First-principles data

Formula; Symmetry; System; Theory; Remark; Result
rhombohedral GaInO4Zn; R3m, no. 160; Sc(Zn) defect, ordered structure, charge state +1, phonon-carrier scattering neglected, defect concentration 1×10²⁰ cm⁻³, directionally averaged; HSE06 (partly with r2SCAN force constants) + T-matrix and Boltzmann transport; "the same calculation in r2SCAN missed its lab check on dopants that give free carriers; the defect's scattering is probably a little low; the real, disordered material conducts heat much less well"; "lattice thermal conductivity at 300 K (free paths limited by boundaries to 20 nm) 5.58 W/(m K); lattice thermal conductivity at 300 K (free paths limited by boundaries to 100 nm) 10.1 W/(m K); lattice thermal conductivity at 300 K (free paths limited by boundaries to 1000 nm) 17.2 W/(m K)"
reaction Rh(acac)3(g) + 5/2 SiH2Cl2(g) → RhSi(s) + 3 CH3CCH(g) + 3/2 SiCl2(g) + 3 CH2CO(g) + 2 HCl(g) + 3 H2O(g); -; acac: acetylacetonate; ωB97M(2) with measured sublimation enthalpies and rev-vdW-DF2's formation energy of the solid; the same calculation in ωB97M-V missed its lab check; reaction enthalpy at 298 K 10.32 eV
amorphous SiO2 with one OH group to six Si (modelled as Si36O75H6); -; reaction Si-OH + NH3 → Si-NH2 + H2O of one molecule with one Si-OH bond, at one 1.62 Å bond picked for a low product, with the attacked Si bonded to 4 O, and the leaving O to 1 H and 1 Si at an angle of 114° to the bond; rev-vdW-DF2 on r2SCAN+rVV10 geometries; "not checked against measurements; the glass is a bond-switching model; other bonds change too"; energy of the molecule beside the bond before it reacts (relative to the free gas and the empty glass) -0.60 eV
an O vacancy near the interface of SiO2 on the polar faces of 4H-SiC; -; 1.7 Å into the amorphous SiO2 from interface 2, the C face, (000-1), of 4H-SiC against SiO2, at a site bonded to 2 Si; HSE06; "one site in one model; a metastable level; this method missed its lab check; includes rebonding"; "vertical level above valence band of 4H-SiC (charge +2 to +1) 2.30 eV; relaxation energy after the vertical transition (charge +2 to +1) 1.48 eV; vertical level above valence band of 4H-SiC (charge +1 to +2) 0.01 eV; relaxation energy after the vertical transition (charge +1 to +2) 0.81 eV; mass-weighted displacement ΔQ between the charge states (+2/+1) 3.3 amu^½ Å"
alpha-quartz SiO2; P3221; Ga on Si's site next to interstitial H, net spin 0 μB at charge 0 and 1 μB at charge -1; HISS; "it has rearranged away from the named sites; one charge is never the lowest (negative U); one vibration describes it poorly; such values missed their lab check"; "Huang Rhys factor (charge 0, from the geometry of charge -1) 80; effective phonon energy (charge 0, along the 0/-1 configuration coordinate) 35 meV; effective phonon energy (charge -1, along the 0/-1 configuration coordinate) 33 meV; emission width at 0 K (hole capture at charge -1) 0.60 eV"
4H-CSi; -; As(Si)–V(C) center, 4H polytype, charge +2, spin 1/2, on the hexagonal site of C and the hexagonal site of Si, about C3v symmetry, nucleus: Si with 4 C at 1.87 to 1.93 Å, 5.33 Å from the atom with the most spin, mean of 6 alike; HSE06; the isotropic part lacks core polarization; "isotropic ²⁹Si hyperfine coupling a -3.61 MHz; axial ²⁹Si hyperfine coupling b (A∥ = a + 2b) -0.24 MHz"
Cl-terminated Si(100)-(2×1) (one Cl per dimer atom); -; "N atom (in C8H24N4Zr; bonded to 2 C and Zr, and to Si of the surface) of reacted Zr(NMe2)4 (split into C6H18ClN3Zr (with Cl from the slab, with no bond to the surface) and C2H6N (on Si)), at a coverage of 0.85/nm²"; r2SCAN+rVV10; other products may be lower; "shortest bond length N-C 1.47 Å; longest bond length N-C 1.48 Å; bond length N-Zr 2.67 Å; bond length N-Si (to the surface) 1.82 Å; height above the adsorbate-free surface's top heavy atom -0.2 Å"
gaseous Os(OH)4⁻; -; quartet, anion of: tetrahydroxoosmium; ωB97X-D3(BJ); -; zero-point energy 1.438 eV
bare W(110) surface; -; "bis(acetylacetonato)dioxomolybdenum adsorbed on a full inhibitor layer of aniline (bound by aniline → C6H6N* + ½ H2; 2.0 per nm²), less one molecule per cell,, 1.48 nm² supercell"; r2SCAN+rVV10; -; "shortest distance from the molecule's Mo to the surface's W 2.57 Å; shortest distance from the molecule's O to the surface's W 1.93 Å; height of the precursor's Mo above the undisturbed layer's top heavy atom -0.2 Å; net Bader charge of the adsorbed molecule -2.75 e"
single Cu adatom at a B step (with a triangular microfacet) of fcc Co(111); -; -; RPBE; -; energy at the step's foot relative to the terrace -0.374 eV
splitting of adsorbed Ti(CH3) into adsorbed Ti(CH2) and one hydrogen adatom on the silicon-terminated (210) face of TiSi (axis lengths b < c < a); -; -; harmonic transition-state theory on rev-vdW-DF2; this method missed its lab check on barriers; "log10 of the forward rate constant in s⁻¹ (200 °C) 3.7; log10 of the forward rate constant in s⁻¹ (300 °C) 5.4; log10 of the forward rate constant in s⁻¹ (400 °C) 6.5; log10 of the backward rate constant in s⁻¹ (300 °C, per site at unit coverages) 8.1"
gas-phase dissociative ionization e⁻ + MeCHO → HCO + CH3⁺ + 2 e⁻; -; parent molecule: acetaldehyde; CCSD(T)//ωB97X-D3(BJ); -; thermochemical threshold energy at 0 K 13.36 eV
p(2×2)-O/Ir(111) (0.25 ML, fcc hollow); -; "surface Ir atom (bonded to 9 Ir, and to C of the adsorbate; 1.1 Å below the adsorbate-free surface's top heavy atom; one of 2 alike) beside reacted W(CO)6 (split into C4O4W (on Ir and O) and 2 × CO (on Ir)), at a coverage of 0.98/nm²"; r2SCAN ΔSCF on r2SCAN+rVV10 geometries; "its lab check passed, but had no case like this; other products may be lower"; "core-level Ir 4f7/2 binding energy (from the Fermi level, calibrated to one measured line) 61.02 eV; core-level Ir 4f7/2 binding-energy shift (relative to the substrate's own line) 0.21 eV; initial-state part of the Ir 4f7/2 shift (relative to the substrate's own line) -0.15 eV; final-state (screening) part of the Ir 4f7/2 shift (relative to the substrate's own line) 0.36 eV"
Sc(N(CH3)2)3 adsorbed on Sc/Si-terminated ScSi(010) (axes c < a < b); -; -; optB88-vdW//rev-vdW-DF2; "the same calculation in rev-vdW-DF2 missed its lab check; the program warned about an electronic state"; "adsorption energy (negative if bound) -4.04 eV; formation energy (against Sc(s), CH4(g), NH3(g) and H2(g)) 0.50 eV"
decomposition of adsorbed CCC(C)O to adsorbed CCO and adsorbed C2 on the Mo(110) surface; -; -; r2SCAN+rVV10//rev-vdW-DF2; the same calculation in rev-vdW-DF2 missed its lab check; activation barrier from the adsorbed reactant 0.59 eV
pyrrole adsorbed on bare Cu(111); -; non-dissociative adsorption, θ = 1.14 nm⁻²; vdW-DF2; the same calculation in r2SCAN+rVV10 missed its lab check; adsorption energy (negative if bound) -0.47 eV
m-HfO2; -; Mn(Hf) defect, charge -1, spin 2, about C1 symmetry, nucleus: Hf with 7 O at 2.04 to 2.27 Å, 3.3 Å from the atom with the most spin; HSE06; "hardly checked against measurements for such a metal; the isotropic part lacks core polarization"; "principal ¹⁷⁷Hf hyperfine value (smallest in size) 2.16 MHz; principal ¹⁷⁷Hf hyperfine value (middle in size) 2.49 MHz; principal ¹⁷⁷Hf hyperfine value (largest in size) 2.93 MHz"
O_i in a-In2O3; -; at a site where it rests at charge 0 as a peroxide ion, with O bonded to In at 2.20 Å, In at 2.49 Å, In at 2.58 Å, In at 2.65 Å, and O bonded to In at 2.21 Å, In at 2.27 Å, In at 2.31 Å; HSE06 (relaxed in HSE06); "a learned potential made the glass; not checked against measurements, and a related check on crystals missed; the RPA puts such levels lower in energy; one site in one model"; transition level below conduction band (0/-2) 0.09 eV
electron-impact fragmentation of IrClBr gas into the cation IrCl⁺ and the atomic anion Br⁻; -; -; PBE0-D3(BJ)//ωB97X-D3(BJ); not checked against measurements; thermochemical threshold energy at 0 K 9.22 eV
aqueous conversion of [Cu(SO4)(OH)(H2O)3]⁻ (square pyramidal, doublet, ligand bound by 1 sulfuryl O) to [Cu(SO4)(OH)(H2O)2]⁻ (square pyramidal, doublet, ligand bound by 2 sulfuryl O); -; "balanced by liquid water; ligand, in any protonation state: sulfate"; PBE0-D3(BJ)/SMD//B3LYP-D4 with no outer waters; not checked against measurements; standard Gibbs energy change at 25 °C -0.3 kJ/mol
wet chemical oxidation of the Ge-Si bond in SiGe (cluster model Ge(SiH3)2(OH)-SiH3) by aqueous H2O2; -; 3 additional explicit water molecules, 1 M etchant, stepwise oxidation; ωB97M-V/SMD//B3LYP-D4; "this method missed its lab check; ωB97M-V's barriers for Ge and SiGe are far above those from measured etch rates"; "gas-phase electronic part of the Gibbs energy barrier at 25 °C 10.2 kJ/mol; continuum solvation part of the Gibbs energy barrier at 25 °C 39.3 kJ/mol; zero-point part of the Gibbs energy barrier at 25 °C 2.3 kJ/mol; thermal enthalpy part of the Gibbs energy barrier at 25 °C 0.2 kJ/mol; entropic (-TΔS) part of the Gibbs energy barrier at 25 °C 52.5 kJ/mol"
H atom in an interstitial position near the boundary between monoclinic HfO2(001) and amorphous SiO2; -; 0.6 Å into the monoclinic HfO2 from interface 2, bonded to 1 O at charge +2, bonded to 1 Hf + 1 Si at charge -1; HSE06; "one site in one model; a metastable level; a lower state of another sort isn't counted; the H stays a proton, with its electrons on the stack's own atoms; its depth differs with its charge; this method missed its lab check; includes rebonding"; "vertical level above valence band of monoclinic HfO2 (charge 0 to -1) 5.76 eV; relaxation energy after the vertical transition (charge 0 to -1) 2.51 eV; vertical level above valence band of monoclinic HfO2 (charge -1 to 0) 0.36 eV; relaxation energy after the vertical transition (charge -1 to 0) 2.89 eV; mass-weighted displacement ΔQ between the charge states (0/-1) 8.2 amu^½ Å"
C54-Si2Ti; -; Pt(Ti) defect; r2SCAN; not checked against measurements; "lowest principal value of the elastic dipole (positive if it expands the crystal) -3.9 eV; middle principal value of the elastic dipole (positive if it expands the crystal) -2.8 eV; highest principal value of the elastic dipole (positive if it expands the crystal) 2.1 eV"
amorphous In-Ga-Zn oxide (In:Ga:Zn = 1:3:6); -; Zn atom (bonded to 5 O at 1.95 to 2.23 Å), defect-free, quenched sample 2; LAK on r2SCAN geometries; "such values missed their lab check; a learned potential made the glass"; quadrupole coupling C_Q of ⁶⁷Zn 15.4 MHz